Calculated properties

cubic AuCrZr2 in No. 225 by BLYP+SOC -> calculated E_gap 0.0 eV
monoclinic ordered CdSnAs0.5Sb1.5 in No. 5 by HISS -> calculated E_gap 0.5 eV
monoclinic ordered MgHf0.5Ti0.5N2 in No. 10 by DFT-HSE06 -> calculated smallest valence-to-conduction band gap at the same k-point 1.612 eV
monoclinic AsIn4N2P in No. 6, +4.5% shear strain between [010] and [001] by DFT-HSE06 -> near-Fermi-level density of states (DOS, window half-width ≈ 0.2 eV) 0.092 states/eV per atom, E(ε) − E(0) 4.082 meV atom⁻¹, shear stress τ 1.485 GPa
Cd3ZnS3Te in P3m1, +3% biaxial strain in the (0001) plane by r2SCAN+D4 -> calculated E_gap 0.4 eV
tetragonal Al2SeSi in No. 122 by DFT-PBEsol -> calculated E_gap 1.1 eV
cubic AsAuBaSr in No. 216 by DFT (LDA) -> directional harmonic mean hole mass ⟨1/mh*⟩⁻¹ 0.191 m_e, Hill-averaged shear modulus GH 26.15 GPa, Young's modulus (Voigt–Reuss–Hill average) 66.76 GPa, C11 94.55 GPa, C12 27.40 GPa
tetragonal Al2F4V in No. 139, on the lattice of VTl2F4 by DFT-PBEsol (remark: without LO-TO splitting) -> highest-frequency Γ mode without LO–TO splitting 702 cm^-1
tetragonal Cu2RhTa in No. 139 by WC -> calculated E_gap 0.0 eV
monoclinic Ba2CdIn2O6 in No. 12 by HISS -> calculated E_gap 3.3 eV
cubic CaPdTe in No. 216 by QSGW -> calculated E_gap 0.9 eV
orthorhombic AgIn2Sn2 in No. 42 by DFT-PBEsol -> cell length a 4.636 angstrom, cell length b 4.683 angstrom, cell parameter along the c axis 21.94 angstrom, calculated density 8.017 g/cm³, average nearest-neighbor distance ⟨dNN⟩ 3.112 angstrom, avg. distance from Ag to its 12 NNs 3.101 angstrom
ZrNbGaC in P-6m2 by PET-MAD-S 1.6 (machine-learned potential) -> Hill-averaged shear modulus GH 93.02 GPa, Young's modulus (Voigt–Reuss–Hill average) 231.1 GPa, C11 267.0 GPa, C12 80.11 GPa, C13 102.9 GPa, C33 239.2 GPa
In3IrAu2 in P4/mmm, on the lattice of Mg3IrAu2 by DFT-PBEsol -> near-Fermi-level density of states (DOS, window half-width ≈ 0.2 eV) 0.395 states/eV per atom
hexagonal GaMgPd in No. 187 by DFT (LDA) -> cell volume per atom 16 Å³ per atom
tetragonal CdSeTe2Zn2 in No. 119 by HSEsol -> calculated E_gap 1.6 eV